Computed values

At the LAK on r²SCAN geometries level, an In atom (bonded to 5 O; to 4 O without the defect; 3.27 Å from the defect) at an O vacancy holding one H (charge +1; as H on metal; the missing O was bonded to 1 In, 1 Ga and 1 Zn; nearest metals Ga at 1.5 Å, Zn at 2.4 Å, In at 3.3 Å, Zn at 3.4 Å and Zn at 3.4 Å) in amorphous InGaZnO4 of low density (5.24 g/cm³) (remark: such values missed their lab check, which had only other elements; a learned potential made the glass) shows a ¹¹⁵In quadrupolar coupling constant C_Q of 257 MHz.

According to r²SCAN with semicore states, an In atom (bonded to 6 O at 2.11 to 2.24 Å) in amorphous In2O3 (defect-free, quenched sample 3) (remark: such values missed their lab check, which had only other elements; a learned potential made the glass) has a ¹¹⁵In quadrupolar coupling constant C_Q of 114 MHz.